Computed values

CsBa2PI2 (P-6m2, hexagonal) was studied in LAK, where its volume per atom equals 45.5 Å^3/atom.